Relaxed structures from a DFT study of these cases:
- MoO2Cl2 adsorbed on a full inhibitor layer of (dimethylamino)trimethylsilane (bound by SiMe3(NMe2) → SiC3H9* + C2H6N*; 1.2 per nm²) on W(110), with half a layer of O in threefold hollows (2×1)
- the reaction MoO2Cl2 → MoO2Cl* + Cl* at a full inhibitor layer of (dimethylamino)trimethylsilane (bound by SiMe3(NMe2) → SiC3H9* + C2H6N*; 1.2 per nm²) on W(110), with half a layer of O in threefold hollows (2×1)
- MoO2Cl2 adsorbed on a full inhibitor layer of (dimethylamino)trimethylsilane (bound by SiMe3(NMe2) → SiC3H9* + C2H6N*; 1.2 per nm²), less one molecule per cell, on W(110), with half a layer of O in threefold hollows (2×1)
- the reaction MoO2Cl2 → MoO2Cl* + Cl* at a full inhibitor layer of (dimethylamino)trimethylsilane (bound by SiMe3(NMe2) → SiC3H9* + C2H6N*; 1.2 per nm²), less one molecule per cell, on W(110), with half a layer of O in threefold hollows (2×1)

They can include metastable forms and reference structures, such as a clean host or a free molecule. Learned potentials proposed many of the starting structures, and made any amorphous part.

A slab (C5Cl2H15MoNO14SiW96), relaxed in r2SCAN+rVV10 with the first 48 atoms held:
135
Lattice="13.7798 0 0 -3.9889 12.308 0 0 0 25" pbc="T T F"
W 4.714 0.513 6
W 11.604 0.513 6
W 0.363 1.538 6
W 7.253 1.538 6
W 2.901 2.564 6
W 9.791 2.564 6
W 5.439 3.59 6
W 12.329 3.59 6
W 1.088 4.615 6
W 7.978 4.615 6
W 3.626 5.641 6
W 10.516 5.641 6
W -0.725 6.667 6
W 6.165 6.667 6
W 1.813 7.692 6
W 8.703 7.692 6
W -2.538 8.718 6
W 4.351 8.718 6
W 0 9.744 6
W 6.89 9.744 6
W 2.538 10.77 6
W 9.428 10.77 6
W -1.813 11.795 6
W 5.077 11.795 6
W 0 0 8.235
W 6.89 0 8.235
W 2.538 1.026 8.235
W 9.428 1.026 8.235
W 5.077 2.051 8.235
W 11.967 2.051 8.235
W 0.725 3.077 8.235
W 7.615 3.077 8.235
W 3.264 4.103 8.235
W 10.154 4.103 8.235
W -1.088 5.128 8.235
W 5.802 5.128 8.235
W 1.45 6.154 8.235
W 8.34 6.154 8.235
W 3.989 7.18 8.235
W 10.879 7.18 8.235
W -0.363 8.205 8.235
W 6.527 8.205 8.235
W 2.176 9.231 8.235
W 9.066 9.231 8.235
W -2.176 10.257 8.235
W 4.714 10.257 8.235
W 0.363 11.282 8.235
W 7.253 11.282 8.235
W -0.743 6.682 10.434
W 4.695 0.521 10.451
W 11.599 0.524 10.478
W 7.234 1.535 10.478
W 0.343 1.553 10.5
W 2.889 2.574 10.453
W 9.788 2.558 10.485
W 5.432 3.59 10.497
W 12.316 3.599 10.521
W 1.073 4.624 10.453
W 7.967 4.608 10.477
W 3.615 5.651 10.494
W 10.518 5.657 10.473
W 6.145 6.667 10.453
W 1.804 7.699 10.497
W 8.681 7.688 10.5
W -2.562 8.741 10.464
W 4.333 8.723 10.46
W 6.889 9.742 10.502
W -0.03 9.762 10.496
W 2.514 10.769 10.453
W 9.427 10.761 10.478
W -1.822 11.811 10.503
W 5.068 11.79 10.484
W 13.675 0.05 12.627
W 6.751 0.051 12.624
W 3.145 4.145 12.646
W 1.317 6.207 12.627
W 8.199 6.237 12.646
W 10.894 7.127 12.648
W -0.462 8.241 12.631
W 9.404 0.934 12.661
W 2.577 1.003 12.699
W 4.968 2.105 12.665
W 0.763 3.06 12.702
W 7.62 3.063 12.738
W 10.075 4.109 12.704
W -1.037 5.114 12.689
W 5.812 5.119 12.707
W 4.012 7.177 12.713
W 6.417 8.252 12.665
W 2.182 9.216 12.698
W 4.572 10.287 12.664
W 7.281 11.238 12.695
W 0.373 11.263 12.707
W 9.144 9.224 12.811
W -2.268 10.262 12.792
W 11.794 2.08 12.886
O 7.813 1.286 13.84
O 0.94 1.351 13.839
O 11.153 5.537 13.848
O 5.633 11.555 13.842
O 5.952 3.416 13.865
O -0.767 3.51 13.907
O 4.17 5.449 13.851
O 9.248 7.405 13.861
O 7.41 9.534 13.876
O 0.549 9.554 13.857
O -1.216 11.657 13.914
O 2.419 7.469 14.078
O 8.752 3.923 14.279
N 10.378 9.841 14.557
H 9.251 11.622 14.769
H -2.349 8.033 15.032
Mo 10.263 3.015 15.262
Cl 11.783 1.198 15.353
C 9.849 10.931 15.375
C -2.821 8.886 15.522
H 0.963 5.382 15.838
Si 2.498 7.334 15.81
H -3.125 11.501 15.847
H 2.656 4.857 15.901
H 4.956 6.959 15.918
H 4.567 8.689 15.958
O 11.088 4.157 16.135
H -2.055 9.399 16.113
H 9.161 10.548 16.136
C 1.952 5.616 16.246
H 10.181 8.502 16.188
C 4.251 7.7 16.299
H 0.307 8.399 16.26
H 1.596 9.605 16.277
C 1.343 8.58 16.549
Cl 8.736 2.006 16.672
H 1.876 5.535 17.335
H 4.32 7.694 17.392
H 1.408 8.492 17.638

A slab (C5Cl2H15MoNO14SiW96), relaxed in r2SCAN+rVV10 with the first 48 atoms held:
135
Lattice="13.7798 0 0 -3.9889 12.308 0 0 0 25" pbc="T T F"
W 4.714 0.513 6
W 11.604 0.513 6
W 0.363 1.538 6
W 7.253 1.538 6
W 2.901 2.564 6
W 9.791 2.564 6
W 5.439 3.59 6
W 12.329 3.59 6
W 1.088 4.615 6
W 7.978 4.615 6
W 3.626 5.641 6
W 10.516 5.641 6
W -0.725 6.667 6
W 6.165 6.667 6
W 1.813 7.692 6
W 8.703 7.692 6
W -2.538 8.718 6
W 4.351 8.718 6
W 0 9.744 6
W 6.89 9.744 6
W 2.538 10.77 6
W 9.428 10.77 6
W -1.813 11.795 6
W 5.077 11.795 6
W 0 0 8.235
W 6.89 0 8.235
W 2.538 1.026 8.235
W 9.428 1.026 8.235
W 5.077 2.051 8.235
W 11.967 2.051 8.235
W 0.725 3.077 8.235
W 7.615 3.077 8.235
W 3.264 4.103 8.235
W 10.154 4.103 8.235
W -1.088 5.128 8.235
W 5.802 5.128 8.235
W 1.45 6.154 8.235
W 8.34 6.154 8.235
W 3.989 7.18 8.235
W 10.879 7.18 8.235
W -0.363 8.205 8.235
W 6.527 8.205 8.235
W 2.176 9.231 8.235
W 9.066 9.231 8.235
W -2.176 10.257 8.235
W 4.714 10.257 8.235
W 0.363 11.282 8.235
W 7.253 11.282 8.235
W 1.071 4.621 10.449
W 7.956 4.623 10.441
W -0.747 6.663 10.446
W 4.705 0.517 10.473
W 11.593 0.509 10.451
W 0.359 1.544 10.489
W 7.238 1.551 10.502
W 2.897 2.577 10.47
W 9.777 2.566 10.453
W 5.438 3.603 10.493
W 12.319 3.59 10.491
W 10.504 5.642 10.488
W 3.616 5.654 10.505
W 6.148 6.68 10.454
W 1.81 7.698 10.504
W 8.686 7.691 10.493
W -2.569 8.721 10.476
W 4.336 8.721 10.459
W -0.029 9.735 10.471
W 6.882 9.746 10.503
W 2.523 10.781 10.475
W 9.426 10.762 10.482
W -1.818 11.793 10.498
W 5.054 11.804 10.51
W 13.672 0.077 12.643
W 10.041 4.151 12.644
W 1.311 6.175 12.646
W 8.223 6.199 12.638
W -0.475 8.236 12.627
W 9.458 1.007 12.702
W 2.556 1.056 12.706
W 5.007 2.058 12.711
W 11.849 2.097 12.653
W 0.75 3.076 12.705
W 7.642 3.062 12.686
W 3.137 4.196 12.651
W -1.046 5.112 12.706
W 5.831 5.105 12.692
W 10.896 7.136 12.691
W 4.029 7.174 12.718
W 6.423 8.263 12.667
W 2.204 9.189 12.694
W 4.616 10.275 12.67
W 0.359 11.209 12.687
W 7.28 11.269 12.697
W 6.73 0.03 12.778
W 9.124 9.227 12.805
W -2.284 10.278 12.774
O -0.914 3.39 13.849
O 11.074 5.429 13.844
O 0.582 9.486 13.848
O 0.912 1.401 13.857
O 7.904 1.445 13.873
O 6.041 3.448 13.866
O 4.195 5.455 13.854
O 9.249 7.408 13.871
O 7.415 9.565 13.883
O 5.63 11.585 13.852
O -1.142 11.663 13.952
O 2.407 7.421 14.073
O 3.712 1.799 14.313
N 10.332 9.922 14.54
H 9.18 11.723 14.753
H -2.393 8.129 15.05
Cl 2.688 11.49 15.208
Mo 4.482 0.243 15.288
C 9.8 11.024 15.348
C -2.849 8.997 15.529
H 1.248 5.076 15.799
Si 2.431 7.255 15.809
H -3.172 11.592 15.817
H 2.999 4.823 15.94
H 4.904 7.262 15.965
H 4.264 8.916 16.003
H 0.07 7.888 16.128
H -2.067 9.523 16.086
H 9.117 10.641 16.114
C 2.172 5.466 16.237
H 10.161 8.639 16.219
C 4.092 7.89 16.34
H 1.098 9.305 16.345
O -0.249 11.551 16.41
C 1.03 8.233 16.521
Cl 5.574 1.748 16.644
H 2.063 5.396 17.324
H 4.148 7.89 17.432
H 1.022 8.063 17.602

A slab (C5Cl2H15MoNO14SiW96), relaxed in r2SCAN+rVV10 with the first 48 atoms held:
135
Lattice="13.7798 0 0 -3.9889 12.308 0 0 0 25" pbc="T T F"
W 4.714 0.513 6
W 11.604 0.513 6
W 0.363 1.538 6
W 7.253 1.538 6
W 2.901 2.564 6
W 9.791 2.564 6
W 5.439 3.59 6
W 12.329 3.59 6
W 1.088 4.615 6
W 7.978 4.615 6
W 3.626 5.641 6
W 10.516 5.641 6
W -0.725 6.667 6
W 6.165 6.667 6
W 1.813 7.692 6
W 8.703 7.692 6
W -2.538 8.718 6
W 4.351 8.718 6
W 0 9.744 6
W 6.89 9.744 6
W 2.538 10.77 6
W 9.428 10.77 6
W -1.813 11.795 6
W 5.077 11.795 6
W 0 0 8.235
W 6.89 0 8.235
W 2.538 1.026 8.235
W 9.428 1.026 8.235
W 5.077 2.051 8.235
W 11.967 2.051 8.235
W 0.725 3.077 8.235
W 7.615 3.077 8.235
W 3.264 4.103 8.235
W 10.154 4.103 8.235
W -1.088 5.128 8.235
W 5.802 5.128 8.235
W 1.45 6.154 8.235
W 8.34 6.154 8.235
W 3.989 7.18 8.235
W 10.879 7.18 8.235
W -0.363 8.205 8.235
W 6.527 8.205 8.235
W 2.176 9.231 8.235
W 9.066 9.231 8.235
W -2.176 10.257 8.235
W 4.714 10.257 8.235
W 0.363 11.282 8.235
W 7.253 11.282 8.235
W 1.076 4.623 10.45
W -0.741 6.685 10.43
W 4.694 0.521 10.453
W 11.597 0.523 10.479
W 7.234 1.536 10.474
W 0.339 1.553 10.504
W 2.887 2.572 10.452
W 9.789 2.554 10.474
W 5.429 3.59 10.492
W 12.322 3.599 10.511
W 7.964 4.613 10.481
W 3.614 5.652 10.495
W 10.51 5.665 10.468
W 6.15 6.666 10.464
W 1.804 7.702 10.496
W 8.676 7.686 10.506
W -2.567 8.746 10.466
W 4.334 8.725 10.466
W 6.89 9.74 10.506
W -0.032 9.764 10.498
W 2.515 10.771 10.453
W 9.422 10.763 10.477
W -1.825 11.81 10.505
W 5.067 11.791 10.49
W 13.667 0.044 12.631
W 6.749 0.053 12.627
W 3.136 4.141 12.649
W 1.317 6.212 12.628
W 10.888 7.143 12.637
W -0.467 8.247 12.628
W 2.568 1.004 12.701
W 9.403 0.956 12.67
W 4.963 2.112 12.662
W 0.763 3.059 12.704
W 7.603 3.061 12.713
W 10.095 4.115 12.659
W -1.026 5.118 12.677
W 5.773 5.126 12.696
W 8.18 6.187 12.721
W 4.004 7.188 12.725
W 6.424 8.227 12.672
W 2.175 9.222 12.695
W 4.563 10.297 12.671
W 7.271 11.237 12.693
W 0.371 11.268 12.711
W 9.128 9.215 12.815
W -2.283 10.271 12.796
W 11.794 2.088 12.874
O 0.926 1.35 13.843
O 7.812 1.314 13.847
O 4.141 5.447 13.848
O 11.176 5.554 13.82
O 5.623 11.565 13.84
O 5.956 3.432 13.855
O -0.773 3.505 13.903
O 9.254 7.418 13.877
O 7.395 9.533 13.878
O 0.546 9.554 13.867
O -1.219 11.657 13.918
O 8.655 4.335 14.086
O 2.405 7.471 14.085
N 10.336 9.89 14.556
H 9.179 11.67 14.751
H -2.407 8.085 15.059
Mo 10.158 3.204 15.2
Cl 11.556 1.295 15.372
C 9.795 10.988 15.359
C -2.865 8.95 15.537
Si 2.289 7.543 15.817
H -0.155 7.898 15.833
H -3.185 11.575 15.819
H 0.214 6.163 15.853
H 2.067 10.009 15.905
H 3.77 9.525 15.97
O 11.048 4.29 16.07
H -2.094 9.467 16.118
H 9.115 10.607 16.127
C 0.525 7.142 16.23
H 10.135 8.585 16.213
H 3.184 5.279 16.306
H 4.482 6.471 16.293
C 2.761 9.268 16.304
Cl 8.459 2.456 16.575
C 3.441 6.305 16.571
H 0.403 7.124 17.317
H 2.749 9.352 17.395
H 3.363 6.404 17.658

A slab (C5Cl2H15MoNO14SiW96, net moment 1 μB), relaxed in r2SCAN+rVV10 with the first 48 atoms held:
135
Lattice="13.7798 0 0 -3.9889 12.308 0 0 0 25" pbc="T T F"
W 4.714 0.513 6
W 11.604 0.513 6
W 0.363 1.538 6
W 7.253 1.538 6
W 2.901 2.564 6
W 9.791 2.564 6
W 5.439 3.59 6
W 12.329 3.59 6
W 1.088 4.615 6
W 7.978 4.615 6
W 3.626 5.641 6
W 10.516 5.641 6
W -0.725 6.667 6
W 6.165 6.667 6
W 1.813 7.692 6
W 8.703 7.692 6
W -2.538 8.718 6
W 4.351 8.718 6
W 0 9.744 6
W 6.89 9.744 6
W 2.538 10.77 6
W 9.428 10.77 6
W -1.813 11.795 6
W 5.077 11.795 6
W 0 0 8.235
W 6.89 0 8.235
W 2.538 1.026 8.235
W 9.428 1.026 8.235
W 5.077 2.051 8.235
W 11.967 2.051 8.235
W 0.725 3.077 8.235
W 7.615 3.077 8.235
W 3.264 4.103 8.235
W 10.154 4.103 8.235
W -1.088 5.128 8.235
W 5.802 5.128 8.235
W 1.45 6.154 8.235
W 8.34 6.154 8.235
W 3.989 7.18 8.235
W 10.879 7.18 8.235
W -0.363 8.205 8.235
W 6.527 8.205 8.235
W 2.176 9.231 8.235
W 9.066 9.231 8.235
W -2.176 10.257 8.235
W 4.714 10.257 8.235
W 0.363 11.282 8.235
W 7.253 11.282 8.235
W -0.743 6.683 10.434
W 4.695 0.521 10.453
W 11.597 0.525 10.477
W 7.234 1.535 10.478
W 0.343 1.554 10.499
W 2.89 2.573 10.454
W 9.787 2.56 10.479
W 5.433 3.591 10.497
W 12.32 3.598 10.515
W 1.075 4.624 10.453
W 7.966 4.61 10.473
W 3.615 5.651 10.494
W 10.517 5.654 10.478
W 6.145 6.667 10.452
W 1.803 7.7 10.498
W 8.683 7.687 10.498
W -2.562 8.737 10.468
W 4.333 8.724 10.461
W 6.889 9.742 10.501
W -0.03 9.762 10.498
W 2.514 10.77 10.454
W 9.426 10.76 10.477
W -1.823 11.81 10.505
W 5.066 11.79 10.486
W 13.671 0.05 12.619
W 6.752 0.051 12.626
W 3.147 4.146 12.648
W 1.316 6.209 12.627
W 8.197 6.236 12.64
W -0.463 8.239 12.633
W 9.411 0.941 12.663
W 2.576 1.005 12.701
W 4.969 2.107 12.667
W 0.766 3.063 12.703
W 7.623 3.063 12.736
W 10.076 4.082 12.701
W -1.039 5.115 12.685
W 5.812 5.12 12.705
W 10.894 7.119 12.659
W 4.013 7.178 12.713
W 6.418 8.25 12.663
W 2.182 9.216 12.699
W 4.573 10.289 12.668
W 7.281 11.241 12.691
W 0.372 11.264 12.708
W 9.141 9.223 12.808
W -2.269 10.262 12.794
W 11.796 2.1 12.875
O 7.82 1.29 13.843
O 0.934 1.351 13.837
O 5.636 11.562 13.842
O 5.957 3.417 13.866
O -0.764 3.521 13.909
O 4.171 5.45 13.853
O 11.147 5.506 13.855
O 9.248 7.403 13.862
O 7.409 9.536 13.873
O 0.549 9.554 13.858
O -1.218 11.656 13.915
O 2.421 7.471 14.08
O 8.782 3.946 14.282
N 10.363 9.857 14.556
H 9.221 11.635 14.759
H -2.363 8.054 15.043
Cl 11.76 1.308 15.344
Mo 10.203 3.104 15.417
C 9.829 10.951 15.367
C -2.837 8.909 15.529
H 0.966 5.388 15.839
Si 2.501 7.339 15.81
H -3.148 11.53 15.833
H 2.658 4.862 15.906
H 4.958 6.961 15.918
H 4.571 8.692 15.961
H -2.073 9.425 16.119
H 9.145 10.569 16.132
C 1.954 5.621 16.249
H 10.163 8.528 16.195
O 10.937 4.263 16.35
C 4.254 7.702 16.301
H 0.311 8.407 16.261
H 1.602 9.611 16.275
C 1.348 8.586 16.55
Cl 8.707 1.963 16.737
H 1.875 5.541 17.338
H 4.324 7.695 17.393
H 1.415 8.5 17.639

A slab (C5Cl2H15MoNO14SiW96), relaxed in r2SCAN+rVV10 with the first 48 atoms held:
135
Lattice="13.7798 0 0 -3.9889 12.308 0 0 0 25" pbc="T T F"
W 4.714 0.513 6
W 11.604 0.513 6
W 0.363 1.538 6
W 7.253 1.538 6
W 2.901 2.564 6
W 9.791 2.564 6
W 5.439 3.59 6
W 12.329 3.59 6
W 1.088 4.615 6
W 7.978 4.615 6
W 3.626 5.641 6
W 10.516 5.641 6
W -0.725 6.667 6
W 6.165 6.667 6
W 1.813 7.692 6
W 8.703 7.692 6
W -2.538 8.718 6
W 4.351 8.718 6
W 0 9.744 6
W 6.89 9.744 6
W 2.538 10.77 6
W 9.428 10.77 6
W -1.813 11.795 6
W 5.077 11.795 6
W 0 0 8.235
W 6.89 0 8.235
W 2.538 1.026 8.235
W 9.428 1.026 8.235
W 5.077 2.051 8.235
W 11.967 2.051 8.235
W 0.725 3.077 8.235
W 7.615 3.077 8.235
W 3.264 4.103 8.235
W 10.154 4.103 8.235
W -1.088 5.128 8.235
W 5.802 5.128 8.235
W 1.45 6.154 8.235
W 8.34 6.154 8.235
W 3.989 7.18 8.235
W 10.879 7.18 8.235
W -0.363 8.205 8.235
W 6.527 8.205 8.235
W 2.176 9.231 8.235
W 9.066 9.231 8.235
W -2.176 10.257 8.235
W 4.714 10.257 8.235
W 0.363 11.282 8.235
W 7.253 11.282 8.235
W 11.594 0.514 10.445
W 9.783 2.567 10.448
W 7.953 4.615 10.445
W -0.747 6.664 10.44
W 6.144 6.679 10.449
W 4.718 0.524 10.495
W 0.35 1.541 10.481
W 7.232 1.55 10.513
W 2.896 2.564 10.477
W 5.418 3.601 10.528
W 12.327 3.594 10.493
W 1.083 4.625 10.474
W 10.503 5.639 10.483
W 3.624 5.673 10.485
W 1.802 7.701 10.511
W 8.684 7.682 10.482
W -2.564 8.719 10.467
W 4.336 8.737 10.453
W -0.028 9.744 10.487
W 6.886 9.742 10.498
W 2.52 10.778 10.467
W 9.42 10.757 10.477
W -1.814 11.789 10.488
W 5.061 11.805 10.496
W 13.638 0.088 12.616
W 10.033 4.149 12.646
W 1.291 6.235 12.644
W 8.221 6.203 12.628
W -0.465 8.252 12.634
W 6.844 0.006 12.705
W 2.5 0.936 12.655
W 9.485 1.023 12.685
W 11.872 2.116 12.663
W 0.744 3.096 12.739
W 7.644 3.059 12.689
W 3.178 4.126 12.682
W -1.052 5.124 12.706
W 5.828 5.097 12.698
W 10.897 7.135 12.676
W 4.026 7.168 12.701
W 6.42 8.255 12.66
W 2.197 9.224 12.689
W 4.601 10.302 12.67
W 0.372 11.273 12.737
W 7.273 11.262 12.692
W 9.106 9.214 12.786
W -2.295 10.267 12.765
W 4.87 2.097 12.921
O 7.908 1.385 13.849
O 11.075 5.434 13.84
O 0.937 1.353 13.874
O -0.938 3.414 13.872
O 6.117 3.466 13.913
O 4.232 5.506 13.856
O 9.25 7.405 13.857
O 0.563 9.51 13.865
O 7.4 9.558 13.874
O -1.259 11.59 13.888
O 5.64 11.608 13.852
O 2.436 7.501 14.069
O 1.9 3.934 14.352
N 10.288 9.915 14.52
Cl 5.493 0.224 14.728
H 9.106 11.696 14.727
H -2.412 8.138 15.044
Mo 3.176 2.655 15.076
C 9.716 10.996 15.33
C -2.885 9.002 15.513
Si 2.413 7.602 15.812
H 3.134 9.979 15.831
H -3.281 11.575 15.824
H -0.016 7.163 15.921
O 4.278 3.543 15.954
H 0.898 5.645 15.964
H 4.854 7.37 16.067
H -2.115 9.543 16.074
H 1.393 9.86 16.116
H 9.019 10.587 16.07
H 10.129 8.636 16.204
H 4.077 5.801 16.3
C 0.883 6.68 16.315
C 2.352 9.387 16.317
Cl 2.616 0.935 16.504
C 3.974 6.869 16.482
H 0.8 6.662 17.405
H 2.542 9.434 17.394
H 3.981 7.042 17.563

A slab (C5Cl2H15MoNO14SiW96), relaxed in r2SCAN+rVV10 with the first 48 atoms held:
135
Lattice="13.7798 0 0 -3.9889 12.308 0 0 0 25" pbc="T T F"
W 4.714 0.513 6
W 11.604 0.513 6
W 0.363 1.538 6
W 7.253 1.538 6
W 2.901 2.564 6
W 9.791 2.564 6
W 5.439 3.59 6
W 12.329 3.59 6
W 1.088 4.615 6
W 7.978 4.615 6
W 3.626 5.641 6
W 10.516 5.641 6
W -0.725 6.667 6
W 6.165 6.667 6
W 1.813 7.692 6
W 8.703 7.692 6
W -2.538 8.718 6
W 4.351 8.718 6
W 0 9.744 6
W 6.89 9.744 6
W 2.538 10.77 6
W 9.428 10.77 6
W -1.813 11.795 6
W 5.077 11.795 6
W 0 0 8.235
W 6.89 0 8.235
W 2.538 1.026 8.235
W 9.428 1.026 8.235
W 5.077 2.051 8.235
W 11.967 2.051 8.235
W 0.725 3.077 8.235
W 7.615 3.077 8.235
W 3.264 4.103 8.235
W 10.154 4.103 8.235
W -1.088 5.128 8.235
W 5.802 5.128 8.235
W 1.45 6.154 8.235
W 8.34 6.154 8.235
W 3.989 7.18 8.235
W 10.879 7.18 8.235
W -0.363 8.205 8.235
W 6.527 8.205 8.235
W 2.176 9.231 8.235
W 9.066 9.231 8.235
W -2.176 10.257 8.235
W 4.714 10.257 8.235
W 0.363 11.282 8.235
W 7.253 11.282 8.235
W 11.592 0.514 10.446
W 9.778 2.566 10.448
W 7.952 4.615 10.446
W 6.146 6.68 10.446
W 4.716 0.524 10.499
W 0.348 1.538 10.47
W 7.227 1.547 10.515
W 2.894 2.56 10.465
W 5.423 3.601 10.518
W 12.32 3.596 10.488
W 1.081 4.633 10.474
W 10.501 5.642 10.485
W 3.62 5.678 10.481
W -0.741 6.665 10.452
W 1.798 7.697 10.526
W 8.682 7.686 10.483
W -2.565 8.721 10.47
W 4.334 8.739 10.453
W -0.029 9.742 10.489
W 6.887 9.744 10.499
W 2.515 10.775 10.465
W 9.422 10.761 10.485
W -1.814 11.79 10.493
W 5.058 11.805 10.493
W 13.637 0.105 12.622
W 3.201 4.111 12.643
W 8.213 6.211 12.628
W -0.463 8.225 12.635
W 6.834 0.007 12.701
W 2.502 0.961 12.662
W 9.474 1.02 12.684
W 11.862 2.119 12.66
W 0.696 3.097 12.684
W 7.636 3.054 12.695
W 10.014 4.143 12.65
W -1.105 5.129 12.699
W 5.829 5.097 12.694
W 1.269 6.157 12.741
W 10.885 7.144 12.685
W 4.021 7.166 12.686
W 6.418 8.259 12.663
W 2.189 9.21 12.686
W 4.594 10.309 12.663
W 0.362 11.267 12.735
W 7.275 11.269 12.692
W 9.106 9.222 12.794
W -2.298 10.272 12.773
W 4.869 2.113 12.909
O 4.235 5.508 13.835
O 0.976 1.432 13.895
O 7.901 1.378 13.854
O -0.944 3.432 13.864
O 6.103 3.464 13.924
O 11.038 5.435 13.85
O 9.239 7.416 13.865
O 0.556 9.502 13.861
O 7.395 9.565 13.875
O -1.267 11.607 13.887
O 5.642 11.603 13.85
O 1.778 4.273 14.129
O 2.446 7.516 14.078
N 10.288 9.933 14.528
Cl 5.461 0.246 14.702
H 9.12 11.724 14.722
Mo 2.971 2.832 15.037
H -2.433 8.147 15.061
C 9.742 11.035 15.327
C -2.891 9.021 15.526
Si 2.511 7.659 15.818
H 3.09 10.076 15.79
H -3.239 11.62 15.79
O 4.053 3.741 15.91
H 4.973 7.612 15.927
H 0.131 7.047 16.042
H -2.111 9.557 16.079
H 1.364 9.86 16.11
H 9.059 10.651 16.093
H 1.154 5.608 16.162
H 4.326 5.995 16.239
H 10.122 8.672 16.224
C 2.354 9.446 16.297
C 1.075 6.662 16.437
C 4.16 7.057 16.406
Cl 2.676 1.027 16.453
H 2.561 9.516 17.37
H 1.028 6.723 17.528
H 4.221 7.258 17.48
